compound & symmetry & system & functional & remark & result \\
\hline
SrMnRhGe$_2$(100) surface & I$\bar{4}$m2, No. 119 & film thickness 8.2 Å & r²SCAN & doubtful: it includes the strain energy of another functional's geometry & surface energy 1.23 J/m2 \\
Sc$_4$ZrPd$_5$(110) surface & P4/mmm, No. 123 & film thickness 9.1 Å & rev-vdW-DF2 & - & density of states within about 0.2 eV of the Fermi level 0.763 states/eV per atom \\
Zr3AlN & Cmcm & Hf substituting for Zr (14-fold site), 1 in 18 & r²SCAN & - & lattice constant a 3.368 Å; lattice constant b 11.54 Å; lattice constant c 8.974 Å; mean distance from the doped site to its 2 nearest neighbours 2.277 Å; change in volume per atom -0.279 % \\
BaY$_2$O$_2$ & I4/mmm, No. 139 & - & v2-sregTM & - & density of states within about 0.2 eV of the Fermi level 0.598 states/eV per atom \\
In2PAs & Pmm2 & neutral In vacancy (site 2 of 5), 32-atom cell, from the pure elements & HSE & doubtful: it includes the strain energy of another functional's geometry & formation energy 5.11 eV \\
Mn$_2$AlSi & I4/mmm, No. 139 & - & HISS & - & calculated band gap 0.00 eV \\
Ca$_2$Ag$_2$Al$_3$ & C2/m, No. 12 & - & HSE & - & density of states within about 0.4 eV of the Fermi level 0.388 states/eV per atom \\
PdAu6In & Fmmm & - & HSE & - & calculated band gap 0.00 eV \\
Zr$_3$CoGe$_2$(100) surface & Pnma, No. 62 & film thickness 16.0 Å & HSE & - & density of states within about 0.2 eV of the Fermi level 0.503 states/eV per atom \\
TiTaRuCo5 & Pmm2 & - & r²SCAN & - & density of states within about 0.4 eV of the Fermi level 1.041 states/eV per atom \\
Hf$_2$WPt & Cmmm, No. 65 & - & GGA-PBEsol & - & elastic Debye temperature 259.5 K \\
CdS & Pmmn & Cl substituting for S (site 1 of 2), 1 in 12 & r²SCAN & - & lattice constant a 4.218 Å; lattice constant b 13.06 Å; lattice constant c 6.203 Å; mean distance from the doped site to its 4 nearest neighbours 2.735 Å; change in volume per atom 2.769 % \\
TiZn$_3$ & - & film, in (0001) orientation,, thickness: approx. 8 Å & HSE & - & work function 3.86 eV \\
pyrite-type PbO2 & Pa-3 & Se substituting for Pb, 1 in 8 & GGA-PBEsol & - & calculated gap between filled and empty levels 0.000 eV \\
Sc$_2$ZrPd$_3$(110) surface & P4/mmm, No. 123 & film thickness 4.6 Å & r²SCAN & - & mean distance to the nearest neighbour 2.672 Å; distance between the film's outermost nuclei 2.417 Å; shortest distance between two atoms 2.668 Å \\
monoclinic InAlGa4PAs5 & Cm & - & GFN1-xTB (tight binding) & - & longitudinal speed of sound in a polycrystal 4.524 km/s; transverse speed of sound in a polycrystal 2.402 km/s; elastic Debye temperature 278.8 K \\
BeCu$_2$I$_4$(101) surface & I$\bar{4}$2m, No. 121 & film thickness 10.5 Å & HSE & - & calculated smallest direct gap 3.973 eV \\
ordered WS$_{0.5}$Te$_{1.5}$ & Pmn2$_1$, No. 31 & - & HSE & - & calculated widest gap near the Fermi level 0.978 eV; calculated gap between filled and empty levels 0.978 eV \\
LiCu$_2$GaS$_4$ & Fmm2, No. 42 & - & GGA-PBEsol & - & volume 18.2 Å³/atom \\
SrH$_4$N$_2$(001) surface & I4$_1$/amd, No. 141 & film thickness 13.6 Å & GGA-PBEsol & - & ionization energy 3.86 eV \\
Ti$_2$CoPd & Cmmm, No. 65 & - & SevenNet-l3i5 (machine-learned potential) & - & bulk modulus 137 GPa \\
Sc$_4$AgCu$_2$Zn & R$\bar{3}$m, No. 166 & Cd$_\text{Cu}$ center, 1 out of 8 & HSE & - & density of states within about 0.4 eV of the Fermi level 0.577 states/eV per atom \\
NiAgS4 & P2/c & - & r²SCAN & - & lattice constant a 7.719 Å; lattice constant b 3.982 Å; lattice constant c 8.428 Å \\
SrW$_4$O$_{12}$ & Im$\bar{3}$m, No. 229 & V$_\text{O}$ (q = 0) center, calculated in a cell of 34 atoms & OFR2 & doubtful & density of states within about 0.4 eV of the Fermi level 0.228 states/eV per atom \\